DFT results

According to r²SCAN, columbite-type cadmium metaniobate(110) has a surface energy of 0.97 J/m2.
According to r²SCAN, ScAl3C3(10-11) (space group P63/mmc, hexagonal) (remark: may be polar) has a surface energy of 2.31 J/m2.
At the r²SCAN level, CsCu4Se3(001) (space group P4/mmm, tetragonal) shows a surface energy of 0.30 J/m2.
According to r²SCAN, Zr8O3N(201) (space group C2/m, monoclinic) has a surface energy of 1.63 J/m2.